Simulation summary

DFT (r2SCAN) predicts that magnesium-site gold (Au_Mg) in ordered Mg0.25Zn0.75Se (P-43m) (alloy with ordered site occupancies) (remark: this charge state isn't settled) has a Q_Bader(Au), q = +1 of 0.16 e.